Simulation summary

| formula | system | method | effective CN of Ba | average first-shell bond length of Ba [Å] | effective CN of Zr | average first-shell bond length of Zr [Å] | effective CN of O | average first-shell bond length of O [Å] |
|---|---|---|---|---|---|---|---|---|
| barium-doped ZrO2, antipolar orthorhombic phase (Pbca), 6.25% of cation sites doped, 3.12% of oxygen sites vacant as compensation | epitaxial constraint: polar phase (001), biaxial strain 0%, orientation of lowest energy for this phase, 1 SQS, Zr30Ba2O62 | r²SCAN+rVV10 | 7.3 | 2.645 | 6.5 | 2.143 | 3.2 | 2.142 |